{"formula": "triclinic Tl2Mn(H2P2O7)2·2H2O", "sg": "#2", "xc": "r²SCAN+U and HSE06", "total (electronic + ionic) dielectric constant": 8}
{"formula": "orthorhombic lead bromochloride (PbBrCl)", "sg": "#62", "case": "valence-band holes", "xc": "r²SCAN with spin–orbit coupling", "Seebeck coefficient S at T = 300 K and doping concentration 1e+18 cm⁻³ [μV K⁻¹]": 659, "Seebeck coefficient S at T = 300 K and doping concentration 1e+19 cm⁻³ [μV K⁻¹]": 461, "Seebeck coefficient S at T = 300 K and doping concentration 1e+20 cm⁻³ [μV K⁻¹]": 269, "Seebeck coefficient S at T = 300 K and doping concentration 1e+21 cm⁻³ [μV K⁻¹]": 113}